Calculations on MgIn2S4 (R-3m) with r²SCAN+D3(BJ) yield a B0 of 39 GPa. With r²SCAN, we obtain for Sn3Si2 (R-3m) (under 1 GPa) an a of 4.303 angstrom, a lattice parameter c of 52.83 angstrom, a mass per unit volume of 4.850 g/cm^3, an average distance from each atom to its closest neighbor of 2.546 angstrom, a shortest bond length from Si to its first coordination sphere of 2.340 angstrom and a maximum first-shell Si–neighbour separation r_max of 2.620 angstrom. With GGA-PBEsol, we obtain for Ti2TaNbCo2Al10 (I4/mmm) an E_form of -0.3 eV atom⁻¹. Calculations on SnY4S7 (P-3m1) (with the lattice vectors of SnBi4S7) with r²SCAN+rVV10 yield an average distance from each atom to its closest neighbor of 2.722 angstrom and a mean distance between the yttrium site and the 6 closest atoms of 2.779 angstrom. Calculations on Ag2MnCl4 (I-4) with SCAN yield a maximum local spin moment of 4.374 μB. With r²SCAN+rVV10, we obtain for MgSiSe3 (C2/c) a harmonic mean of the directional hole effective masses of 1.019 m₀. With rVV10, we obtain for NbCo2 (P63/mmc) (biaxial ε∥ = -1.6%, (0001) plane) a calculated VBM–CBM gap of 0.0 eV. In the lab, unstrained NbCo2 (MgCu2 type, Fd-3m) shows a band gap of 0 eV (a metal, no gap). Calculations on MnPt6Ni5 (Immm) with PET-OMat-S (machine-learned potential) (remark: without LO-TO splitting) yield a highest optical phonon frequency at Γ of 249 1/cm. With MACE-MPA-0 (machine-learned potential), we obtain for AuSnBi (P3m1) a GH of 5.86 GPa, a Young's modulus (Voigt–Reuss–Hill average) of 16.51 GPa, a C11 of 35.44 GPa, a C12 of 23.23 GPa, a C13 of 28.66 GPa and a C33 of 42.93 GPa. With PBEsol+D3(BJ), we obtain for Li2Au2SeS (C2/m) (biaxial ε∥ = +1%, (010) plane) a calculated smallest direct gap of 1.567 eV. With GGA-PBEsol, we obtain for MgCdSe2 (P3m1) (with the lattice vectors of MgZnSe2) an average distance from each atom to its closest neighbor of 2.491 angstrom and a mean distance between the cadmium site and the 4 closest atoms of 2.543 angstrom. With BEEF-vdW, we obtain for CdSiAsN (I212121) an E_form of -0.1 eV atom⁻¹. Calculations on C18H10F2N2O4 (P-1) (under 2 GPa) with r²SCAN+D3(BJ) yield a minimum optical phonon frequency ω_min at the Γ point (imaginary modes negative) of 71.62 1/cm. With SCAN+rVV10, we obtain for In3N2P (Cmc21) a harmonic mean of the directional hole effective masses of 0.117 m₀. Calculations on Ba2PbAl (R3m) with GGA-PBEsol yield a DOS near EF (about ±0.2 eV) of 0.769 states/eV per atom and an average Fermi velocity of 3.308 10⁵ m/s. With HSE06+D3, we obtain for Bi3SbSeTe5 (Pm) ((001) in-plane biaxial strain of +1%, no out-of-plane cell relaxation) a calculated VBM–CBM gap of 0.6 eV. Calculations on Cs5AgO2Te (P4/mmm) with r²SCAN (remark: doubtful) yield a harmonic mean of the directional hole effective masses of 1.755 m₀. With HISS, we obtain for Mg2CdZnO4 (P3m1) (biaxial ε∥ = +2.4%, (0001) plane) an average electron effective mass of 0.40 m₀. With r²SCAN, we obtain for BaZnHgGa2 (Imm2) a B0 of 50 GPa. Calculations on NbZrW2C4 (P2/m) (with the lattice vectors of HfZrW2C4) with HSE yield a calculated VBM–CBM gap of 0.0 eV. Calculations on NiPtO3 (R-3) with MACE-MPA-0 (machine-learned potential) yield a B0 of 196 GPa. With GGA-PBEsol, we obtain for RbNa2AgO2 (I4/mmm) a GH of 11.16 GPa, a Young's modulus (Voigt–Reuss–Hill average) of 30.63 GPa, a C11 of 67.21 GPa, a C12 of 25.24 GPa and a C13 of 27.05 GPa. Calculations on Sr4Hf3O10 (I4/mmm) (biaxial ε∥ = -1%, (110) plane) with GGA-PBEsol yield a calculated smallest direct gap of 3.761 eV. With GGA-PBEsol, we obtain for Pb2Sn3O8 (C2/m) an E_form of -1.6 eV atom⁻¹.